{"compound": "an O vacancy with added 2 H near the interface of amorphous Al2O3 on amorphous InGa3Zn2O8", "system": "4.9 Å into the amorphous InGa3Zn2O8 from interface 1", "method": "r2SCAN", "remark": "one site in one model; one charge is only metastable; the glass itself may hold the carrier; the passivant doesn't stay bonded at the defect; includes a wider rearrangement of the stack; an unsure charge correction; the same calculation in HSE06 missed its lab check", "ε(+3/+2) − E_VBM, a-InGa₃Zn₂O₈ [eV]": 1.93}
{"compound": "oxygen vacancy with 2 incorporated hydrogen atoms near the interface of amorphous HfO₂ on amorphous InGa₃Zn₂O₈", "system": "6.3 angstroms inside the InGa₃Zn₂O₈ (amorphous) from interface 1", "method": "r2SCAN", "remark": "one site in one model; the glass itself may hold the carrier; the passivant doesn't stay bonded at the defect; a nearby site is lower; a lower state of another sort isn't counted; the defect moves or rebonds away from this site; includes a wider rearrangement of the stack; the same calculation in HSE06 missed its lab check", "ε(+4/+2) − E_VBM, a-InGa₃Zn₂O₈ [eV]": 1.44}